r²SCAN on r²SCAN+rVV10 geometries gives the reaction Si-O + HF → Si-F + H-O of one molecule with one Si-O bond in amorphous silicon oxycarbide with 9% C and no H (modelled as Si42C10O64) (at one 1.6 Å bond picked as typical, with the attacked Si bonded to 3 O and 1 C, and the leaving O to 2 Si at an angle of 131° to the bond) (remark: not checked against measurements; the glass is a bond-switching model) a pre-reactive complex energy relative to the separated reactants (free molecule and empty glass) of -0.30 eV.
rev-vdW-DF2 on r²SCAN+rVV10 geometries gives the reaction Si-H + H2O → Si-OH + H2 of one molecule with one Si-H bond in hydrogenated amorphous silicon nitride (SiN:H) with 20% H (modelled as Si44N62H26) (at one 1.49 Å bond picked for a low transition state, with the attacked Si bonded to 1 H and 3 N, and the leaving H to 1 Si) (remark: not checked against measurements; the glass is a bond-switching model) a pre-reactive complex energy relative to the separated reactants (free molecule and empty glass) of 0.23 eV.
PBE0-D3(BJ) on r²SCAN+rVV10 geometries gives the reaction P-O + H2 → P-H + H-O of one molecule with one P-O bond in borophosphosilicate glass with three B and two P to 14 Si (modelled as Si28B6P4O75) (at one 1.56 Å bond picked for a low transition state, with the attacked P bonded to 4 O, and the leaving O to 1 P and 1 Si at an angle of 152° to the bond) (remark: not checked against measurements; the glass is a bond-switching model) a pre-reactive complex energy relative to the separated reactants (free molecule and empty glass) of 0.28 eV.
r²SCAN on r²SCAN+rVV10 geometries predicts that the reaction Si-O + HF → Si-F + H-O of one molecule with one Si-O bond in fluorosilicate glass (SiOF) with 7% F (modelled as Si36F8O68) (at one 1.62 Å bond picked as typical, with the attacked Si bonded to 4 O, and the leaving O to 2 Si at an angle of 142° to the bond) (remark: not checked against measurements; the glass is a bond-switching model) has a pre-reactive complex energy relative to the separated reactants (free molecule and empty glass) of -0.37 eV.
r²SCAN on r²SCAN+rVV10 geometries predicts that the reaction Si-N + HBr → Si-Br + H-N of one molecule with one Si-N bond in Si₂N₂O glass (cleavage of one 1.73 Å bond selected for a low-lying TS, attacked Si coordinated to 1 O and 3 N, departing N to 3 Si at 93° and 156° relative to the cleaved bond) (remark: not checked against measurements; a learned potential made the glass) has a pre-reactive complex energy relative to the separated reactants (free molecule and empty glass) of 1.05 eV.
r²SCAN on r²SCAN+rVV10 geometries predicts that the reaction Si-O + HBr → Si-Br + H-O of one molecule with one Si-O bond in porous organosilicate glass (SiCOH) with two methyl groups to three Si (modelled as Si27C18O45H54) (at one 1.64 Å bond picked for a low transition state, with the attacked Si bonded to 3 O and 1 C, and the leaving O to 2 Si at an angle of 128° to the bond) (remark: not checked against measurements; the glass is a bond-switching model) has a pre-reactive complex energy relative to the separated reactants (free molecule and empty glass) of -0.17 eV.
r²SCAN+rVV10 gives the reaction Si-N + NH3 → Si-NH2 + H-N of one molecule with one Si-N bond in a-SiCN:H with 39 at.% H (modeled as Si₃₆N₂₂C₂₈H₅₄) (attack on Si (linked to 3 N, 1 C) with N leaving (linked to 1 H, 2 Si, at 118° and 128° to the breaking bond), for one representative linkage of 1.72 Å) (remark: not checked against measurements; the glass is a bond-switching model) a pre-reactive complex energy relative to the separated reactants (free molecule and empty glass) of 0.30 eV.
PBE0-D3(BJ) on r²SCAN+rVV10 geometries gives the reaction Si-O + HBr → Si-Br + H-O of one molecule with one Si-O bond in Si₂₂C₂₂O₃₃H₆₆ supercell representing low-k OSG (SiCOH) with one terminal methyl per Si (at one 1.64 Å bond picked for a low transition state, with the attacked Si bonded to O at 1.61, O at 1.64, O at 1.64 and C at 1.84 Å, and the leaving O to 2 Si at an angle of 127° to the bond) (remark: not checked against measurements; the glass is a bond-switching model) a pre-reactive complex energy relative to the separated reactants (free molecule and empty glass) of -0.51 eV.
rev-vdW-DF2 on r²SCAN+rVV10 geometries predicts that the reaction P=O + HF → P(F)-OH of one molecule with one P=O bond in glassy phosphosilicate network of composition Si₃₂P₄O₇₄ with 0.125 P atoms per Si (one site chosen for a low-lying TS, bond length 1.46 Å, attacked P neighbors: 4 O, double-bond O neighbors: 1 P) (remark: not checked against measurements; the glass is a bond-switching model) has a pre-reactive complex energy relative to the separated reactants (free molecule and empty glass) of -0.50 eV.
rev-vdW-DF2 on r²SCAN+rVV10 geometries gives the reaction Si-O + H2O → Si-OH + H-O of one molecule with one Si-O bond in ZrSiO₄ glass (Si–O scission at a site chosen as representative, 1.58 Å bond, target Si bound to 4 O, leaving-group O shared by 1 Si and 1 Zr with a bridging angle of 140°) (remark: not checked against measurements; a learned potential made the glass; other bonds change too; the search is unsure in glasses with a metal) a pre-reactive complex energy relative to the separated reactants (free molecule and empty glass) of -0.84 eV.
r²SCAN+rVV10 predicts that the reaction Si-O + HF → Si-F + H-O of one molecule with one Si-O bond in a-SiOₓ (x = 1.75, Si₄₀O₇₀ model) (for one 1.63 Å Si–O bond chosen for its low-energy transition state, attacked Si coordinated by 4 O, leaving O by 2 Si, Si–O–Si angle 119°) (remark: not checked against measurements; the glass is a bond-switching model) has a pre-reactive complex energy relative to the separated reactants (free molecule and empty glass) of -0.40 eV.
r²SCAN+rVV10 predicts that the reaction Si-CH3 + HF → Si-F + CH4 of one molecule with one Si-CH3 bond in hydrogenated amorphous silicon carbide (SiC:H) with 42% H (modelled as Si40C44H60) (at one 1.85 Å bond picked for a low transition state, with the attacked Si bonded to 4 C, and the leaving C to 3 H and 1 Si at angles of 105°, 111° and 116° to the bond) (remark: not checked against measurements; the glass is a bond-switching model) has a pre-reactive complex energy relative to the separated reactants (free molecule and empty glass) of -0.50 eV.
r²SCAN+rVV10 gives the reaction Si-O + H2O → Si-OH + H-O of one molecule with one Si-O bond in Si₄O₅N₂ glass (attack on Si bonded to 4 O, cleaving one typical 1.62 Å bond to O that bridges 2 Si at 128°) (remark: not checked against measurements; a learned potential made the glass) a pre-reactive complex energy relative to the separated reactants (free molecule and empty glass) of -0.51 eV.
r²SCAN on r²SCAN+rVV10 geometries predicts that the reaction Ti-O + H2 → Ti-H + H-O of one molecule with one Ti-O bond in amorphous TiO2 (at one 2.22 Å bond picked as typical, with the attacked Ti bonded to 6 O, and the leaving O to 4 Ti at angles of 101°, 109° and 141° to the bond) (remark: not checked against measurements; a learned potential made the glass; the search is unsure in glasses with a metal; includes a lasting rearrangement of the glass) has a pre-reactive complex energy relative to the separated reactants (free molecule and empty glass) of 0.33 eV.
rev-vdW-DF2 on r²SCAN+rVV10 geometries predicts that the reaction Si-C + NH3 → Si-NH2 + H-C of one molecule with one Si-C bond in amorphous Si₂₈B₂₄N₅₄C₈H₁₀ cell representing SiBCN with 8 at.% H (scission of one 1.93 Å bond chosen for its low-lying transition state, with 3 N and 1 C around the attacked silicon and 2 B and 2 Si around the leaving carbon, whose other bonds lie 95°, 112° and 129° from it) (remark: not checked against measurements; the glass is a bond-switching model; this glass's gap and easiest reactions may be those of defects) has a pre-reactive complex energy relative to the separated reactants (free molecule and empty glass) of -0.70 eV.
PBE0-D3(BJ) on r²SCAN+rVV10 geometries gives the reaction Si-O + HF → Si-F + H-O of one molecule with one Si-O bond in Zn₂SiO₄ glass (for one 1.64 Å Si–O bond chosen for a low-energy transition state, attacked Si bonded to 4 O, leaving O bonded to 1 Si and 2 Zn at 108° and 125° to that bond) (remark: not checked against measurements; a learned potential made the glass; other bonds change too; the search is unsure in glasses with a metal; the molecule is no longer intact at the start; includes a lasting rearrangement of the glass) a pre-reactive complex energy relative to the separated reactants (free molecule and empty glass) of -0.83 eV.